Ba2AlGe3 (space group No. 25)
functional: DFT (r2SCAN)
per-atom electron population of the occupied Ge(4p) states: 3.3
centre of gravity of the occupied Ge 4p states with respect to the Fermi energy: -2.94 eV

NiP4 (space group P21/c)
functional: DFT (r2SCAN)
per-atom electron population of the occupied Ni(3d) states: 8.8
centre of gravity of the occupied Ni 3d states with respect to the Fermi energy: -2.99 eV
per-atom electron population of the occupied P(3p) states: 3.4
centre of gravity of the occupied P 3p states with respect to the Fermi energy: -5.41 eV

C12H8N2O5 (space group C2/c)
functional: r2SCAN+rVV10
per-atom electron population of the occupied C(2p) states: 2.8
carbon 2p band centre (filled states only, valence band top at zero): -4.89 eV
per-atom electron population of the occupied H(1s) states: 0.7
hydrogen 1s band centre (filled states only, valence band top at zero): -5.92 eV
per-atom electron population of the occupied O(2p) states: 4.3
oxygen 2p band centre (filled states only, valence band top at zero): -3.80 eV

C4H12N2O9SU (space group No. 12)
functional: r2SCAN+rVV10
per-atom electron population of the occupied U(5f) states: 2.6
uranium 5f band centre (filled states only, valence band top at zero): -1.52 eV
per-atom electron population of the occupied C(2p) states: 3.1
carbon 2p band centre (filled states only, valence band top at zero): -3.81 eV
per-atom electron population of the occupied O(2p) states: 4.6
oxygen 2p band centre (filled states only, valence band top at zero): -2.62 eV

TaFeB3 (space group No. 63)
functional: DFT (r2SCAN)
per-atom electron population of the occupied Ta(5d) states: 4.0
centre of gravity of the occupied Ta 5d states with respect to the Fermi energy: -5.03 eV
per-atom electron population of the occupied Fe(3d) states: 6.8
centre of gravity of the occupied Fe 3d states with respect to the Fermi energy: -2.72 eV
per-atom electron population of the occupied B(2p) states: 2.6
centre of gravity of the occupied B 2p states with respect to the Fermi energy: -6.13 eV

TlThBr5 (space group No. 71)
functional: r2SCAN+rVV10
per-atom electron population of the occupied Tl(6s) states: 2.0
thallium 6s band centre (filled states only, valence band top at zero): -3.28 eV
per-atom electron population of the occupied Tl(6p) states: 0.7
per-atom electron population of the occupied Th(6d) states: 2.1
per-atom electron population of the occupied Th(5f) states: 0.6
thorium 5f band centre (filled states only, valence band top at zero): -1.10 eV

Zr5Pd9P7 (space group No. 38)
functional: DFT (r2SCAN)
per-atom electron population of the occupied Zr(4d) states: 3.1
centre of gravity of the occupied Zr 4d states with respect to the Fermi energy: -3.16 eV
per-atom electron population of the occupied Pd(4d) states: 9.2
centre of gravity of the occupied Pd 4d states with respect to the Fermi energy: -3.68 eV
per-atom electron population of the occupied P(3p) states: 3.7
centre of gravity of the occupied P 3p states with respect to the Fermi energy: -4.60 eV

Zn6Ga8Sn (space group No. 148)
functional: DFT (r2SCAN)
per-atom electron population of the occupied Zn(3d) states: 10
centre of gravity of the occupied Zn 3d states with respect to the Fermi energy: -7.81 eV
per-atom electron population of the occupied Ga(4s) states: 1.3
centre of gravity of the occupied Ga 4s states with respect to the Fermi energy: -6.09 eV
per-atom electron population of the occupied Ga(4p) states: 2.4
centre of gravity of the occupied Ga 4p states with respect to the Fermi energy: -4.13 eV

Y3Zr3CuTe2 (space group P-62m)
functional: DFT (r2SCAN)
per-atom electron population of the occupied Te(5s) states: 1.6
centre of gravity of the occupied Te 5s states with respect to the Fermi energy: -12.68 eV
per-atom electron population of the occupied Te(5p) states: 4.4
centre of gravity of the occupied Te 5p states with respect to the Fermi energy: -4.52 eV

Zn3InAlO6 (space group R3m)
functional: DFT (r2SCAN)
per-atom electron population of the occupied Al(3p) states: 0.7
aluminum 3p band centre (filled states only, valence band top at zero): -4.70 eV
per-atom electron population of the occupied O(2p) states: 5.2
oxygen 2p band centre (filled states only, valence band top at zero): -2.99 eV

TlRe6Se8Cl3 (space group No. 2)
functional: DFT (r2SCAN)
per-atom electron population of the occupied Tl(6s) states: 2.0
thallium 6s band centre (filled states only, valence band top at zero): -4.19 eV
per-atom electron population of the occupied Tl(6p) states: 0.7
per-atom electron population of the occupied Re(5d) states: 5.6
rhenium 5d band centre (filled states only, valence band top at zero): -2.97 eV
per-atom electron population of the occupied Se(4p) states: 4.3

Hf6Co7Ga16 (space group No. 225)
functional: DFT (r2SCAN)
per-atom electron population of the occupied Hf(5d) states: 3.2
centre of gravity of the occupied Hf 5d states with respect to the Fermi energy: -2.48 eV
per-atom electron population of the occupied Co(3d) states: 8.0
centre of gravity of the occupied Co 3d states with respect to the Fermi energy: -1.83 eV
per-atom electron population of the occupied Ga(4s) states: 1.0
centre of gravity of the occupied Ga 4s states with respect to the Fermi energy: -7.37 eV

Y(SeO3)Br (space group No. 62)
functional: DFT (r2SCAN)
per-atom electron population of the occupied O(2p) states: 4.9
oxygen 2p band centre (filled states only, valence band top at zero): -2.74 eV

SrCaTi2O6 (space group No. 63)
functional: DFT (r2SCAN)
per-atom electron population of the occupied Ti(3d) states: 2.0
titanium 3d band centre (filled states only, valence band top at zero): -3.24 eV
per-atom electron population of the occupied O(2p) states: 5.1
oxygen 2p band centre (filled states only, valence band top at zero): -2.17 eV

GdPtSn (space group No. 62)
functional: DFT (r2SCAN)
per-atom electron population of the occupied Gd(5d) states: 2.1
centre of gravity of the occupied Gd 5d states with respect to the Fermi energy: -2.62 eV
per-atom electron population of the occupied Gd(4f) states: 7.1
centre of gravity of the occupied Gd 4f states with respect to the Fermi energy: -5.54 eV
per-atom electron population of the occupied Pt(5d) states: 9.0
centre of gravity of the occupied Pt 5d states with respect to the Fermi energy: -3.54 eV

Sr8Rh3IrO16 (space group No. 82)
functional: DFT (r2SCAN)
per-atom electron population of the occupied Rh(4d) states: 7.0
centre of gravity of the occupied Rh 4d states with respect to the Fermi energy: -3.28 eV
per-atom electron population of the occupied Ir(5d) states: 6.4
centre of gravity of the occupied Ir 5d states with respect to the Fermi energy: -4.50 eV
per-atom electron population of the occupied O(2p) states: 5.1
centre of gravity of the occupied O 2p states with respect to the Fermi energy: -3.27 eV

La2RhGe6 (space group P-3m1)
functional: DFT (r2SCAN)
per-atom electron population of the occupied Ge(4s) states: 1.4
centre of gravity of the occupied Ge 4s states with respect to the Fermi energy: -8.50 eV
per-atom electron population of the occupied Ge(4p) states: 2.5
centre of gravity of the occupied Ge 4p states with respect to the Fermi energy: -3.27 eV

CrIrPd2 (space group No. 123)
functional: DFT (r2SCAN)
per-atom electron population of the occupied Cr(3d) states: 4.9
centre of gravity of the occupied Cr 3d states with respect to the Fermi energy: -2.18 eV
per-atom electron population of the occupied Ir(5d) states: 8.0
centre of gravity of the occupied Ir 5d states with respect to the Fermi energy: -2.74 eV
per-atom electron population of the occupied Pd(4d) states: 9.2
centre of gravity of the occupied Pd 4d states with respect to the Fermi energy: -3.46 eV

PbRhH2F8 (space group No. 12)
functional: r2SCAN+rVV10
per-atom electron population of the occupied H(1s) states: 0.3
hydrogen 1s band centre (filled states only, valence band top at zero): -7.96 eV
per-atom electron population of the occupied F(2p) states: 5.5
fluorine 2p band centre (filled states only, valence band top at zero): -4.18 eV

ZnCrRhO4 (space group No. 74)
functional: r2SCAN+U
per-atom electron population of the occupied Zn(3d) states: 9.9
zinc 3d band centre (filled states only, valence band top at zero): -5.95 eV
per-atom electron population of the occupied Cr(3d) states: 4.1
chromium 3d band centre (filled states only, valence band top at zero): -2.91 eV
per-atom electron population of the occupied Rh(4d) states: 7.3
rhodium 4d band centre (filled states only, valence band top at zero): -2.38 eV

Y8AsP3S4 (space group R-3m)
functional: DFT (r2SCAN)
per-atom electron population of the occupied Y(4d) states: 2.0
per-atom electron population of the occupied As(4s) states: 1.5
centre of gravity of the occupied As 4s states with respect to the Fermi energy: -11.47 eV
per-atom electron population of the occupied As(4p) states: 3.9
centre of gravity of the occupied As 4p states with respect to the Fermi energy: -3.25 eV
per-atom electron population of the occupied P(3p) states: 4.0

BaMoO4 (space group No. 11)
functional: DFT (r2SCAN)
per-atom electron population of the occupied Ba(5p) states: 5.9
barium 5p band centre (filled states only, valence band top at zero): -9.97 eV
per-atom electron population of the occupied Mo(4d) states: 3.5
molybdenum 4d band centre (filled states only, valence band top at zero): -3.41 eV
per-atom electron population of the occupied O(2p) states: 4.9
oxygen 2p band centre (filled states only, valence band top at zero): -1.72 eV

Rb2Au2ZrTe4 (space group C222)
functional: r2SCAN+rVV10
per-atom electron population of the occupied Te(5s) states: 1.8
tellurium 5s band centre (filled states only, valence band top at zero): -11.06 eV
per-atom electron population of the occupied Te(5p) states: 4.7
tellurium 5p band centre (filled states only, valence band top at zero): -2.45 eV

Cu4Zr7S16 (space group No. 160)
functional: DFT (r2SCAN)
per-atom electron population of the occupied Cu(3d) states: 9.7
copper 3d band centre (filled states only, valence band top at zero): -1.72 eV
per-atom electron population of the occupied Zr(4d) states: 2.6
per-atom electron population of the occupied S(3p) states: 4.7
sulfur 3p band centre (filled states only, valence band top at zero): -3.12 eV

Na2Zn3(SeO3)4·2H2O (space group C2/c)
functional: r2SCAN+rVV10
per-atom electron population of the occupied Zn(3d) states: 9.9
zinc 3d band centre (filled states only, valence band top at zero): -4.26 eV
per-atom electron population of the occupied H(1s) states: 0.4
hydrogen 1s band centre (filled states only, valence band top at zero): -6.64 eV
per-atom electron population of the occupied Se(4p) states: 2.1
selenium 4p band centre (filled states only, valence band top at zero): -4.79 eV

Na2Ba6Mn2Ru2O17 (space group P63/mmc)
functional: r2SCAN+U
per-atom electron population of the occupied O(2p) states: 5.0
oxygen 2p band centre (filled states only, valence band top at zero): -2.96 eV

ErNi2Si2 (space group No. 139)
functional: DFT (r2SCAN)
per-atom electron population of the occupied Er(5d) states: 2.3
centre of gravity of the occupied Er 5d states with respect to the Fermi energy: -3.05 eV
per-atom electron population of the occupied Ni(3d) states: 8.9
centre of gravity of the occupied Ni 3d states with respect to the Fermi energy: -2.40 eV
per-atom electron population of the occupied Si(3p) states: 3.1
centre of gravity of the occupied Si 3p states with respect to the Fermi energy: -3.77 eV

EuSiF6 (space group No. 166)
functional: DFT (r2SCAN)
per-atom electron population of the occupied F(2p) states: 5.3
fluorine 2p band centre (filled states only, valence band top at zero): -8.32 eV

La2CuTi3O10 (space group No. 119)
functional: r2SCAN+U
per-atom electron population of the occupied Ti(3d) states: 1.9
titanium 3d band centre (filled states only, valence band top at zero): -3.14 eV
per-atom electron population of the occupied O(2p) states: 4.9
oxygen 2p band centre (filled states only, valence band top at zero): -2.19 eV

Ca2AuGa4Al3 (space group No. 115)
functional: DFT (r2SCAN)
per-atom electron population of the occupied Al(3p) states: 2.3
centre of gravity of the occupied Al 3p states with respect to the Fermi energy: -3.59 eV

Ba2Pt6InGe (space group No. 12)
functional: DFT (r2SCAN)
per-atom electron population of the occupied In(5p) states: 2.3
centre of gravity of the occupied In 5p states with respect to the Fermi energy: -3.13 eV
per-atom electron population of the occupied Ge(4s) states: 1.4
centre of gravity of the occupied Ge 4s states with respect to the Fermi energy: -9.53 eV
per-atom electron population of the occupied Ge(4p) states: 2.9
centre of gravity of the occupied Ge 4p states with respect to the Fermi energy: -3.94 eV

CaGa3(BO3)4 (space group R32)
functional: DFT (r2SCAN)
per-atom electron population of the occupied Ga(4s) states: 0.5
centre of gravity of the occupied Ga 4s states with respect to the Fermi energy: -6.70 eV
per-atom electron population of the occupied Ga(4p) states: 0.8
centre of gravity of the occupied Ga 4p states with respect to the Fermi energy: -4.50 eV
per-atom electron population of the occupied B(2p) states: 1.0
centre of gravity of the occupied B 2p states with respect to the Fermi energy: -4.40 eV